Simulation summary

Task: estimate the DFT (PBE) result for the (110) surface of MnCoAl2 (P4/mmm) (5.9 Å film).
Answer: net magnetization 0.8 Bohr magnetons per atom

Task: estimate the DFT (PBEsol) result for Sn replacing Ga (site 2 of 6) in Ga6N5As (P3m1) (5.56% Sn doping).
Answer: cell length a 3.279 Å, unit-cell parameter c 16.88 Å, doped-site bond distance d_avg, averaged over the 4 nearest neighbours 2.153 Å and per-atom volume change ΔV/V0 1.651 %